| Crystal | Symmetry | System | Theory | Remark | Workfunction [eV] |
|---|---|---|---|---|---|
| Pt2PdNi4 | No. 160 | (11-20) facet, film thickness 4.0 Å | DFT-PBEsol | - | 4.9 |
| TiAl3 (titanium trialuminide) | - | slab cut parallel to the (111) plane, thickness of about 11 Å, with substitution of the outermost Al by Pt | BEEF-vdW | - | 4.6 |
| Zr4CoAg | No. 124 | (101) facet, film thickness 4.1 Å | r2SCAN+rVV10 | - | 3.6 |
| Ru3CuAl2 | No. 164 | (10-10) facet, film thickness 7.3 Å | r2SCAN+D3(BJ)-ATM | - | 4.7 |
| Hf2ZrC2N | No. 156 | (11-20) facet, film thickness 9.8 Å | DFT-r2SCAN | - | 3.2 |
| SnPtGe | No. 216 | (110) facet, film thickness 4.4 Å | optB88-vdW | - | 4.4 |
| PtS2 (platinum(IV) sulfide) | - | Fe substitutional on Pt (FePt) in a sheet, doped with 25% iron | PBEsol+U+SOC | doubtful | 5.6 |
| Ba2Ag | Pnma | (010) surface, 4.8 Å film | DFT-PBEsol | - | 2.4 |
| ScRu4Sn6 | No. 121 | (001) facet, film thickness 14.6 Å | optB86b-vdW | - | 4.7 |
| YNi2Sb2 | P4/nmm | (100) surface, 4.4 Å film | DFT-PBEsol | - | 4.3 |
| TaS2 (tantalum(IV) sulfide) | - | As substitutional on S (AsS) in a sheet, 1 in every 24 substituted | r2SCAN+SOC | - | 5.2 |
| Pb2CdSSe2 | No. 44 | (100) facet, film thickness 10.3 Å | HSE12s | doubtful | 4.5 |